Calculated properties

formula & case & theory & remark & lower end of the estimated range of log10 of the oxidised Cu versus HfO$_{2}$ uptake-rate ratio at 150 °C & lower end of the estimated range of log10 of the oxidised Cu versus HfO$_{2}$ uptake-rate ratio at 250 °C & lower end of the estimated range of log10 of the oxidised Cu versus HfO$_{2}$ uptake-rate ratio at 350 °C & upper estimate of the log10 relative uptake rate, surface-oxidized Cu versus HfO$_{2}$, at 150 °C & upper estimate of the log10 relative uptake rate, surface-oxidized Cu versus HfO$_{2}$, at 250 °C & upper estimate of the log10 relative uptake rate, surface-oxidized Cu versus HfO$_{2}$, at 350 °C \\
\hline
(100) face of Cu$_{2}$O with 5.6 bridging OH groups per square nanometer, as a model of natively oxidized copper, against amorphous HfO$_{2}$ with 6.7 OH groups per square nanometer & initial uptake of tetrakis(dimethylamido)hafnium after the inhibitor butylphosphonic acid (100 Pa; a layer with a one-molecule gap in each cell wherever it stays), precursor partial pressure 10 Pa & transition-state theory on rev-vdW-DF2//r²SCAN+rVV10 (no better than guessing on published processes) & this method missed its lab check on sticking probabilities; first steps on ideal surfaces, not a film's selectivity; one patch of a glass that a learned potential made; the limits are for a further step that takes 1 s or no time; this approach missed its lab check on selectivity; uptake on HfO2 may be too high; uptake on oxidised Cu is rough & -32.7 & -28.1 & -23.9 & -29.8 & -23.9 & -19.8 \\